Calculated properties

Li4Si2TeSe4S in Cm by PBE0-1/3 (remark: doubtful: it includes the strain energy of another functional's geometry) → enthalpy of mixing ΔH_mix from the Cmc21 end members Li₂SiSe₂S and Li₂SiTeSe₂ 11.56 meV per atom